Computed values

Crystal  Symmetry  Method  Reflectance at 450 nm [%]  Reflectance at 550 nm [%]  Reflectance at 633 nm [%]  Reflectance at 650 nm [%]
Y5MgIn4  P4/mmm  r2SCAN  58  60  60  60
Sc7Mg2  P-31m  r2SCAN  52  54  56  56
intermetallic YNi2Ga2  I4/mmm  r2SCAN  46  57  65  66
intermetallic Ru2AuZn9  P4/mmm  r2SCAN  50  56  62  63
AgZn2GaSe4  Pm  r2SCAN  26  24  23  23
intermetallic MgZrNiRh  F-43m  r2SCAN  45  43  43  41
LaPdCuAl  R3m  r2SCAN  43  49  60  61
Mn4Co2GeSi  P-4m2  r2SCAN  52  55  56  57